With scalar-relativistic r²SCAN, we obtain for a neutral Al atom interacting with a neutral Tl atom in vacuum (lowest electronic state found, head-on collision, by centre-of-mass energy) (remark: not checked against measurements; lacks spin-orbit coupling, which matters here) a classical turning point at 1 eV of 1.981 Å, a classical turning point at 3 eV of 1.845 Å, a classical turning point at 10 eV of 1.609 Å, a classical turning point at 30 eV of 1.348 Å and a classical turning point at 100 eV of 1.063 Å.
With HSE, we obtain for F on C's site in 4H-SiC in P63mc (4H polytype, hexagonal (h) C site, neutral, 1 unpaired electron, F relaxed off the site) (remark: from a small supercell, whose images affect the defect strongly; rough, as a distortion around the defect is nearly unstable) a F–Si stretching force constant for the nearest Si among the neighbors of F and of its initial site of 14.1 eV/Å², a k_stretch(F–Si) for the 2nd nearest Si neighbouring F or its starting site of -1.9 eV/Å² and a k_stretch(F–Si) for the 3rd–4th closest Si to F among those adjacent to it or to its initial site of 1.5 eV/Å².